Computed values

bare β-phase Ga₂O₃ (010) surface, reaction H2 → H* + H* (dissociative adsorption), surface supercell of 1.37 nm² by rev-vdW-DF2//r2SCAN+rVV10 (remark: not checked against measurements; a product with both H on O may be much lower) → product energy referenced to the separated reactants -0.91 eV
hydroxylated α-cristobalite SiO₂(101) (single silanols, 4.9 OH/nm²), reaction La-O-H* + Zr(NMe2)4 → La-O-Zr(NMe2)3* + HNMe2 (next cycle's ligand exchange; following O-H* + LaCp3 → O-La(C5H5)2* + CpH and then O-La(C5H5)2* + H2O → O-La(C5H5)(OH)* + CpH and then O-La(C5H5)(OH)* + H2O → O-La(OH)2* + CpH; the grafted La is bonded to two O and two OH of the surface), simulation cell of area 1.63 nm² by RPBE//r2SCAN+rVV10 (remark: not checked against measurements; the starting surface has a lower form) → ΔE from infinitely separated reactants to infinitely separated products -0.88 eV, ΔE (separated reactants → adsorbed products, before desorption) -1.28 eV, energy required to desorb the gaseous product 0.40 eV
H₂O(a) → OH(a) + H(a) on the Rh(111) surface with a preadsorbed fluorine density of 11.9 atoms/nm², A = 1.01 nm² by optB88-vdW//rev-vdW-DF2 (remark: not checked against measurements) → surface reaction energy ΔE, each adsorbate in its own cell 2.04 eV
reaction Al(N(CH3)2)(iPr-amd)* → Al(iPr-amd)* + N(CH3)2* on Al-terminated NiAl(100), iPr-amd: N,N'-diisopropylacetamidinate by rev-vdW-DF2 (remark: this method puts whole depositions too far uphill) → surface reaction energy ΔE, each adsorbate in its own cell -0.34 eV